| Crystal | Space group | Case | Theory | Result |
|---|---|---|---|---|
| Co2AuSe4 | I41/amd | - | r²SCAN | lattice parameter a 7.206 Å; c-axis lattice parameter 10.19 Å |
| SnGeSeTe | R3m | - | GGA-PBEsol | lattice parameter a 4.179 Å; c-axis lattice parameter 20.92 Å; crystallographic density Dx 6.264 g/cm3; average distance from each atom to its closest neighbor 2.853 Å; minimum atomic pair distance r_min 2.851 Å |
| Mg3YZn3 | P63/m | - | r²SCAN | lattice parameter a 8.427 Å; c-axis lattice parameter 4.550 Å |
| La3SnO2 | I4/mmm | H_O, site fraction 1/10 | r²SCAN | lattice parameter a 4.842 Å; c-axis lattice parameter 12.15 Å; average of the 5 shortest interatomic distances from the doping site 2.519 Å; volumetric strain based on volume per atom -0.083 % |
| Ca2Ag4Zn3Al | C222 | Li_Zn (8-fold site), site fraction 1/9 | r²SCAN | lattice parameter a 5.912 Å; cell parameter along the b axis 5.947 Å; c-axis lattice parameter 11.54 Å; average of the 8 shortest interatomic distances from the doping site 2.829 Å; volumetric strain based on volume per atom 0.322 % |
| CeRuSi3 | I4mm | Os_Ru, site fraction 1/5 | r²SCAN | lattice parameter a 4.177 Å; c-axis lattice parameter 9.958 Å; average of the 5 shortest interatomic distances from the doping site 2.359 Å; volumetric strain based on volume per atom 0.265 % |
| Ti2AlC MAX phase | P63/mmc | Sc substituting for Ti, 25% Sc | r²SCAN | lattice parameter a 3.103 Å; c-axis lattice parameter 14.04 Å; average of the 3 shortest interatomic distances from the doping site 2.256 Å; volumetric strain based on volume per atom 5.650 % |
| In2TeSe | R-3m | S substituting for Se, 1 in 7 | r²SCAN | lattice parameter a 4.284 Å; c-axis lattice parameter 20.76 Å; average of the 6 shortest interatomic distances from the doping site 2.894 Å; volumetric strain based on volume per atom -0.716 % |